GdPtZn2 (Cmcm), neutral Zn vacancy by r²SCAN → change of the net moment by a vacancy 0.01 μB
YCu5Sn (Pnma) by GGA-PBEsol → energy of formation -0.3 eV per atom
HfTaSe (P4/nmm) by r²SCAN → energy of formation -0.9 eV per atom
BiSnO2Br (I4mm) by r²SCAN+rVV10 → bulk modulus 44 GPa
Sc2SbS (Pnma), face: (1 0 1) by r²SCAN → surface energy of the lowest termination of (101) 0.92 J/m²
In6Se7 (P2_1/m) by r²SCAN+rVV10 → energy of formation -0.6 eV per atom
La15Ni8O32 (Cm), interstitial Ga by r²SCAN (remark: with the framework broken) → binding energy of one added Ga atom 2.38 eV
LiIrSn4 (I4/mcm), (001) surface, slab: large by BEEF-vdW, on RPBE's structures → adsorption energy of O by BEEF-vdW 0.234 eV
Pr2Ni2In (P4/mbm) by r²SCAN → energy of the cheapest swap of two unlike atoms 1.71 eV
Cu2HgSnTe3Se(221) slab (Cm) by r²SCAN+rVV10 → surface energy 0.5 J/m²
Zr5CuPb3 (P6_3/mcm) by r²SCAN → density 9.63 g/cm³, energy above competing phases -44 meV/atom, cohesive energy 4.92 eV/atom, states at Fermi level 0.68 per eV per atom
Co2MnSe4 (C2/m) by r²SCAN+rVV10 → energy of formation -0.5 eV per atom